Computed values

BEEF-vdW predicts that TiPtS2Se2 [P-3m1] (remark: doubtful: it relaxed to a cell whose proportions differ from the given one's by over 8%) has a DOS within ~0.2 eV of EF of 0.162 states/eV per atom, an arithmetic mean of the Voigt and Reuss shear moduli of 15.91 GPa, a VRH Young's modulus of 39.11 GPa, a C11 of 119.1 GPa, a C12 of 29.69 GPa and a C13 of 5.95 GPa.